Calculated properties

[transition-state theory with Eckart tunneling on PW6B95-D3(BJ)//ωB97X-D3(BJ)] gas-phase reaction Si(CH3)3(OCH3) + Si(OH)(OSiH3)3 → Si(OH)(CH3)3 + Si(OCH3)(OSiH3)3, second reactant: a molecular model of a lone silanol; surface modeled: silica (remark: not checked against measurements; part of the path wasn't followed, so the barrier may be higher): log10 of the high-pressure-limit rate constant (cm³ molecule⁻¹ s⁻¹) at 100 °C = -28.3, log10 of the high-pressure-limit rate constant (cm³ molecule⁻¹ s⁻¹) at 200 °C = -26.2, log10 of the high-pressure-limit rate constant (cm³ molecule⁻¹ s⁻¹) at 300 °C = -24.8, log10 of the high-pressure-limit rate constant (cm³ molecule⁻¹ s⁻¹) at 400 °C = -23.7
[HSE06] β-Si3N4 (space group P63/m, #176), Si-site Mg neighboring N-site O, charge 0, spin 1/2, on the N site with 3 Si at a mean 1.74 Å, about C1 symmetry, nucleus: N with 2 Si at 1.74 Å and 1 Mg at 2.00 Å, with the most spin: PAW-sphere p spin population of the atom = 0.487 electrons
[transition-state theory on HSE06-D3(BJ)//r2SCAN+rVV10] OH-terminated amorphous Ta2O5 (4.7 OH nm⁻²), reaction O-H* + HfCl4 → O-HfCl3* + HCl at a full inhibitor layer of (dimethylamino)trimethylsilane (bound by SiMe3(NMe2) + H* → SiC3H9* + C2H7N; 3.9 per nm²), 1.27 nm² supercell, gas pressure 10 Pa (remark: not checked against measurements; a higher saddle may lie on the way; an unconfirmed saddle; one patch of a glass that a learned potential made; the slab has a lower form; with estimated vibrations): log10 of the forward rate constant from the adsorbed state (s⁻¹) at 250 °C = -15.7
[DD-r2SCAN] monoclinic HfO2, Hf-site In neighboring an O vacancy defect, 3-fold Hf-coordinated O site, mean distance 2.08 Å, total magnetic moment 0 μB for q = +1 and 1 μB for q = 0 (remark: one charge is never the lowest (negative U); the host also self-traps holes; such values missed their lab check): emission bandwidth at 0 K for hole capture by a center of charge 0 = 0.52 eV
[r2SCAN] amorphous Ga-Zn-O with Ga:Zn = 1:1, O atom (bonded to 1 Ga and 2 Zn; 2.48 Å from the defect) at interstitial H (charge +1; as a hydroxyl; nearest metals Zn at 2.3 Å, Zn at 2.4 Å, Zn at 2.5 Å, Zn at 2.8 Å and Zn at 3.2 Å) (remark: not checked against measurements; a learned potential made the glass; without the cell's charged background, about 0.2 eV higher per unit of positive charge; with the core hole its sign may differ): O 1s binding energy shift in the initial-state approximation, relative to the O mean in the pristine film = -0.36 eV, initial-state ΔBE(O 1s) vs. the same atom without the defect = 0.29 eV
[rev-vdW-DF2] bare (0001) surface of α-Al2O3, ordered monolayer of the alcohol C8H18O (R-OH → RO* + H*, R = octyl, H* on a surface anion), 5.11 molecules/nm², 1 per cell (remark: this kind of calculation missed its lab check; such changes were mostly too negative): coating-induced vacuum level shift without band bending = 1.16 eV
[RPBE//rev-vdW-DF2] step in which adsorbed CHCHCCH2O and adsorbed O react to give adsorbed CCHCCH2O and adsorbed OH on Ru(10-11): activation energy relative to the separately adsorbed reactants = 1.41 eV
[r2SCAN+rVV10] methylated amorphous SiO2 (a model of SiOCH), with 2.8 Si-CH3 and 1.4 OH per nm², HfCl4 adsorbed on a full inhibitor layer of bis(dimethylamino)dimethylsilane (bound by SiMe2(NMe2)2 + H* → SiC4H12N* + C2H7N; 0.7 per nm²), 1.45 nm² cell (remark: one patch of a glass that a learned potential made; the slab may have a lower form): shortest adsorbate–surface Hf–H distance (Hf of the adsorbate, H of the surface) = 3.30 Å, precursor Hf height relative to the top of the undisturbed layer (highest heavy atom) = -0.8 Å, net Bader charge on the adsorbed molecule = 0.01 e
[r2SCAN+rVV10] TaC/o-Hf0.5Zr0.5O2/TaC stack in short circuit ((001)-oriented Pca2_1 film, C-terminated (111) electrodes), 8 cation planes thick, ordered alloy, rock-salt TaC strained to fit the film, single domain, polarization counted from cubic fluorite, planes counted from the interface that the polarization points away from (remark: not checked against measurements; an electrode reconstructed; an interface reacted): mean cation Bader charge q_Bader in cation plane 7 = 2.66 e, mean cation Bader charge q_Bader in cation plane 8 = 2.47 e
[B2GP-PLYP-D3(BJ)//ωB97X-D3(BJ)] reaction BFI(g) + e⁻ → BF⁺(g) + I(g) + 2e⁻ (remark: not checked against measurements): E_th (thermochemical, 0 K) = 12.21 eV
[ωB97M-V//ωB97X-D3(BJ)] gaseous AsH(OMe), name: hydrido(methoxo)arsenic: As 4p contribution to the hole orbital after ionisation without geometry relaxation = 81 %, O 2p contribution to the hole orbital after ionisation without geometry relaxation = 16 %, root-mean-square orbital radius r_rms of the electron removed by vertical ionization = 1.6 Å
[rev-vdW-DF2//r2SCAN+rVV10] initially unpassivated NiAl(110) with oxygen adsorbed to an areal density of 4.3 atoms/nm², removal of one surface atom as NiO(g), lateral cell area of 0.92 nm² (remark: not checked against measurements; an upper bound): removal energy of the most easily removed site found, with surface species providing any ligands = 7.67 eV
[RPBE//rev-vdW-DF2] dissociation step *CHCHC → *CHC + *CH on the (100) facet of TiN terminated by both N and Ti: activation barrier relative to the adsorbed reactant = 1.85 eV
[ωB97X-D3(BJ)] gaseous InH2Cl⁻, doublet, anion of: chlorodihydridoindium: harmonic vibrational frequency of mode 1 of 6 (ascending order) = 259 cm⁻¹, harmonic vibrational frequency of mode 2 of 6 (ascending order) = 417 cm⁻¹, harmonic vibrational frequency of mode 3 of 6 (ascending order) = 508 cm⁻¹, harmonic vibrational frequency of mode 4 of 6 (ascending order) = 604 cm⁻¹, harmonic vibrational frequency of mode 5 of 6 (ascending order) = 1579 cm⁻¹, harmonic vibrational frequency of mode 6 of 6 (ascending order) = 1584 cm⁻¹
[PBE0-D3(BJ)//ωB97X-D3(BJ)] gaseous ZrCl(NH2)2, name: diamidochlorozirconium (remark: not checked against measurements): ionisation energy (vertical) = 6.53 eV, adiabatic ionization potential = 6.41 eV, vertical EA = 0.24 eV, AEA = 0.35 eV, anion vertical detachment energy = 0.49 eV
[PBEsol ΔSCF on r2SCAN+rVV10 geometries] H-covered Si(100)-p(2×1) with all dimers doubly occupied (one H per dimer Si), O atom (in CO; bonded to C) of reacted CO (inserted into a surface Si-Si bond), adsorption density 0.85 nm⁻² (remark: other products may be lower; less sure, as electrons probably drifted into a level that the hole pulls down): E_B(O 1s) (adsorbate-free surface E_vac = 0, calibrated to one experimental line) = 535.59 eV
[r2SCAN-D4/SMD//B3LYP-D4] two-HF pathway for Ge–O cleavage in the Ge(OH)3-OGe(OH)3 model of GeO2 in aqueous solution, 3 additional explicit water molecules, 1 M preassociated etchant, associative pathway (remark: this method missed its lab check; the change with temperature is unreliable): log10 of the reaction rate per bond in 1/s from the Eyring equation at 80 °C with the preassociated etchant complex at 1 M = 7.9
[HSE06 (partly with r2SCAN force constants) + T-matrix and Boltzmann transport] wurtzite AlN (space group P63mc), Mn on Al's site, charge +2, 2 unpaired electrons, no free-carrier scattering, 1e20 defects/cm³ (remark: the same calculation in r2SCAN missed its lab check on dopants that give free carriers; the defect's scattering is probably a little low; leaves out scattering by the defect's spin or reorientation): mean phonon scattering rate at 2 THz due solely to defect-induced IFC changes = 0.12 ns⁻¹, mean phonon scattering rate at 3 THz due solely to defect-induced IFC changes = 0.62 ns⁻¹, mean phonon scattering rate at 4 THz due solely to defect-induced IFC changes = 1.9 ns⁻¹, mean phonon scattering rate at 6 THz due solely to defect-induced IFC changes = 11 ns⁻¹, mean phonon scattering rate at 8 THz due solely to defect-induced IFC changes = 56 ns⁻¹, mean phonon scattering rate at 12 THz due solely to defect-induced IFC changes = 88 ns⁻¹
[r2SCAN + Boltzmann transport with a constant mean free path] NaCl-type YTe, structure optimized with r2SCAN (remark: this method missed its lab check; without dispersion, so weakly bound layers or chains may lie too far apart; the lattice has imaginary phonons at 295 K in one or more functionals): ordinary low-field Hall coefficient R_H at 295 K (negative for electrons) = -2.92 ×10⁻¹⁰ m³/C
[HSE06 + Boltzmann transport with a constant mean free path] La2Ni5B4 (space group C2/m), r2SCAN structure, axes b < c < a (remark: not checked against measurements): [ρ(B) − ρ(0)]/ρ(0) (orbital, B ⊥ J, mean of three axes, Bλ = 100 T nm) = 0.99 %, [ρ(B) − ρ(0)]/ρ(0) (orbital, B ⊥ J, mean of three axes, Bλ = 1000 T nm) = 38 %, orbital magnetoresistance with field parallel to current (average of three axes, B times mean free path = 100 T nm) = 0.42 %, orbital magnetoresistance with field parallel to current (average of three axes, B times mean free path = 1000 T nm) = 15 %
[RPBE//rev-vdW-DF2] reaction 2 RuH2(PF3)4(g) + 3 SiHCl3(g) + H2(g) → Ru2Si3(s) + 8 PF3(g) + 9 HCl(g) (remark: this method missed its lab check, putting depositions too far uphill): reaction energy (electronic) = 6.76 eV, ΔG at 200 °C with each gas at 1 bar = -1.54 eV, ΔG at 300 °C with each gas at 1 bar = -3.14 eV, ΔG at 400 °C with each gas at 1 bar = -4.71 eV
[transition-state theory on r2SCAN+rVV10] HfSiO4 with an amorphous structure, reaction Hf-O + H2O → Hf-OH + H-O of one molecule with one Hf-O bond, local geometry of one bond selected for a low transition state: length 2.1 Å, Hf–O–Hf angles involving it 97° and 108°, 5 O nearest neighbours at the attacked Hf, 3 Hf at the leaving O (remark: not checked against measurements; a learned potential made the glass; may be several orders of magnitude too high; the search is unsure in glasses with a metal; the attacked bond doesn't fully break; no tunnelling or back reaction): lg k at 25 °C (rate constant k in s⁻¹, reactant molecule already beside the bond) = 6.9, log10 of the reaction rate per bond in s⁻¹ at 25 °C, in equilibrium with the gas at 1 bar = 6.9
[LAK on r2SCAN geometries] amorphous oxide with a metal composition of In:Ga:Zn = 2:1:1, O atom (bonded to 2 In and 1 Ga; 3.01 Å from the defect) at an O vacancy (charge 0; the missing O was bonded to 2 In and 2 Zn; nearest metals Zn at 1.6 Å, Zn at 1.9 Å, In at 2.1 Å, In at 2.5 Å and Ga at 3.4 Å) (remark: such values missed their lab check; a learned potential made the glass): ¹⁷O quadrupolar coupling constant C_Q = 4.26 MHz
[rev-vdW-DF2//PBE0-D3(BJ)] gas-phase reaction CH3NHCHCH2 → CH3NH2 + C2H2 (remark: not checked against measurements): heat of reaction, ΔH, at 298 K = 175.9 kJ mol⁻¹
[harmonic transition-state theory on optB88-vdW//rev-vdW-DF2] reaction MoCl4* + B* → MoCl3* + BCl* on Mo(110) precovered with 23.2 B per nm², simulation cell of 1.12 nm² in the surface plane (remark: the same calculation in rev-vdW-DF2 missed its lab check on clean surfaces' barriers; an adsorbed state may be short-lived; the barrier may be too high, as the path starts above the reactants' lowest state; may be too fast, as any rise to the separated fragments isn't counted): lg(k_f/s⁻¹) at 200 °C, site-normalised, unit coverages = 3.7, lg(k_f/s⁻¹) at 300 °C, site-normalised, unit coverages = 5.4, lg(k_f/s⁻¹) at 400 °C, site-normalised, unit coverages = 6.6
[PBEsol on rescaled r2SCAN geometries] cubic Ta (space group Im-3m, #229), freestanding 0.67 nm thick membrane with (111) surface orientation, made, 7 ML thick (remark: functionals differ widely on its moments): maximum atomic magnetic moment = 0.00 Bohr magnetons
[PBE0-D3(BJ)//ωB97X-D3(BJ)] appearance of H⁺ from gaseous NbH5 under electron impact (co-products: NbH4 + 2 e⁻) (remark: not checked against measurements): E_th (thermochemical, 0 K) = 15.91 eV
[r2SCAN] cubic Al (space group Fm-3m, #225), pair of substitutional copper (replacing aluminum) and interstitial nitrogen atoms, 108-site supercell, pair distance 2.00 Å, no shared host neighbors, N coordinated to 3 Al: shortest nitrogen-aluminum distance = 1.84 Å
[r2SCAN-D4//ωB97X-D3(BJ)] the gas-phase dissociation GeMe3(CF3) → GeMe3 + CF3 (remark: not checked against measurements): ΔE_diss(0 K) = 3.29 eV
[r2SCAN with semicore states] amorphous oxide with a metal composition of In:Ga:Zn = 2:3:1, O atom (bonded to 2 In and 1 Ga at 1.82 to 2.26 Å), melt-quench model no. 2, without defects (remark: such values missed their lab check; a learned potential made the glass): ¹⁷O quadrupolar coupling constant C_Q = -4.27 MHz
[transition-state theory on r2SCAN+rVV10 (no better than guessing on published processes)] Si0.5Ge0.5(100)-(2×1), with one Cl on each dimer atom versus amorphous SiO2 with 4.1 OH per nm², initial uptake of Si2H6 with no inhibitor, precursor partial pressure 10 Pa (remark: this method missed its lab check on sticking probabilities; first steps on ideal surfaces, not a film's selectivity; one patch of a glass that a learned potential made; the limits are for a further step that takes 1 s or no time; the slab has a lower form; this approach missed its lab check on selectivity; uptake on Cl-terminated SiGe may be too low): lower bound of the base-10 logarithm of the relative uptake rate on chlorine-terminated SiGe versus SiO2 at 400 °C = -3.6, lower bound of the base-10 logarithm of the relative uptake rate on chlorine-terminated SiGe versus SiO2 at 500 °C = -3.0, lower bound of the base-10 logarithm of the relative uptake rate on chlorine-terminated SiGe versus SiO2 at 600 °C = -2.5, upper limit at 400 °C of the common logarithm of the rate of uptake on SiGe with Cl termination normalised to that on SiO2 = -1.1, upper limit at 500 °C of the common logarithm of the rate of uptake on SiGe with Cl termination normalised to that on SiO2 = -0.8, upper limit at 600 °C of the common logarithm of the rate of uptake on SiGe with Cl termination normalised to that on SiO2 = -0.6
[HSE06 on r2SCAN geometries] amorphous In-Ga-Zn oxide (In:Ga:Zn = 1:3:6), O atom (bonded to 4 Zn at 1.93 to 2.15 Å), defect-free, quenched sample 4 (remark: such values missed their lab check; a learned potential made the glass; the sign means little, as η is near 1): ¹⁷O quadrupolar coupling constant C_Q = 2.12 MHz